Simulation summary

Compound	Symmetry	Method	Energy of formation [eV per atom]
Zr2AlSi2	Immm	DFT-r2SCAN	-0.80
NaBeAs (sodium beryllium arsenide)	P6₃/mmc, No. 194	DFT-r2SCAN	-0.54